DFT results

## trigonal Ca3STe2 in No. 164
AM05 results
hole mass (harmonic mean over directions): 0.351 m_e
shear modulus (Hill average): 28.54 GPa
Young's modulus (Hill average): 70.44 GPa
elastic constant C11: 78.72 GPa
elastic constant C12: 24.11 GPa